Computed values

Crystal & Case & Functional & Remark & Mass-weighted displacement ΔQ between the charge states (+1/0) [amu^½ Å] & Largest displacement of an atom between the charge states (+1/0) [Å] \\
\hline
monoclinic HfO2 & interstitial fluorine atom, net magnetization 2 μB (q = +1), 1 μB (q = 0), metastable geometry for q = +1 & HSE06 & the same atoms are lower as another defect & 3.36 & 0.15 \\